First-principles data

| Crystal | Case | Theory | Remark | Binding energy of H referenced to interstitial H (2.3 Å into the amorphous SiO2), Fermi energy at the VBM of Si, positive = bound [eV] | E_bind(H) referenced to H interstitial 2.3 Å deep in a-SiO2, EF = (EV + EC)/2 of Si, positive for binding [eV] |
|---|---|---|---|---|---|
| V_O–H complex near the Si(001)/SiO2 interface | 0.5 Å into the a-SiO2 from interface 1 | r2SCAN meta-GGA | one site in one model; not checked against measurements | 0.89 | 0.75 |